First-principles data

DFT-r2SCAN gives the BaPt2Cu(10-14) surface (R-3m) a workfunction of 3.35 eV.

DFT-r2SCAN predicts that LiMgTa2O4F (P-6c2) has an E_form of -2.82 eV per atom.

DFT-HSE06 predicts that cubic double perovskite strontium aluminum tantalate has a calculated minimum vertical gap between the valence and conduction bands of 5.23 eV.

DFT-r2SCAN gives Sc2CSb (R-3m) an E_form of -0.86 eV per atom.

the Bethe-Salpeter equation for an X-ray absorption spectrum (on r²SCAN's bands) gives CsNaY3(O2)F9 (Amm2) a BSE absorption cross-section at the first O K-edge peak of 5.80 Mb.

r²SCAN+rVV10 gives Pa2SbAs (R-3m) an E_form of -0.86 eV per atom.

the Bethe-Salpeter equation (on r²SCAN's bands) predicts that Rb7Na3Er4(IO3)F21 (R3m) (gap: G0W0) has a BSE binding energy of the lowest singlet exciton of 2.225 eV, a splitting between the lowest singlet and the lowest bright exciton of 0.000 meV, an energy difference ΔE between the first non-dark singlet state and the lowest singlet state of 0.000 meV and a ΔE_ST of 1082.8 meV.

DFT-r2SCAN predicts that Ti2Re (I4/mmm) has an E_form of -0.33 eV per atom.

DFT-r2SCAN predicts that LaY3Rh3PtSbTe3 (Amm2) (temperature: 300) has a lattice thermal conductivity along the most conductive direction at 300 K (BTE, r2SCAN) of 2.00 W/m·K, an isotropic average of the lattice thermal conductivity tensor at 300 K without isotopic disorder (phonon Boltzmann equation, r2SCAN meta-GGA) of 1.72 W/m·K, a four-phonon scattering fraction for heat-carrying modes at 300 K from the Boltzmann transport equation with r2SCAN of 12.1 %, a Λ_50 at 300 K (phonon BTE, r2SCAN) of 24.9 nm, a lattice contribution to the thermal conductivity along a at 300 K (Boltzmann transport, r2SCAN functional) of 2.00 W/m·K and a κ_L along b at 300 K (r2SCAN, phonon BTE) of 1.49 W/m·K.

DFT-HSE06 predicts that KLiLu2O4 (R3m) has a static dielectric constant of 16.0.

r²SCAN, averaged at 300 K, over all directions gives CaAl2GeO6 (P21/c) a mean hole effective mass m_h* of 4.98 m0.

strained cells' stresses (r²SCAN+rVV10) gives Te5S (C2) (temperature: 600, bands: hse06, carriers: electrons, doping: 19) a longitudinal modulus C_L as entered in AMSET of 42 GPa.

r²SCAN+U gives nickel manganite (P4_122) a density ρ of 5.21 g/cm^3 and a ΔE vs. competing phases of -10 meV per atom.

r²SCAN+rVV10, harmonic gives OsTeSe (P2_13) (element: Te) a square root of the one-axis MSD of tellurium atoms at 298 K from vdW-corrected r²SCAN of 0.054 Å.

Meep, on r²SCAN with the gap of HSE06 predicts that ScGaTi4Nb2O16 (P2) has a polarization extinction ratio (PER) of the wire grid at 193 nm of 31.1 dB and a WGP transmittance at 193 nm of 26 %.

DFT-r2SCAN predicts that RaN4 (Pnma) has an E_form of -0.28 eV per atom.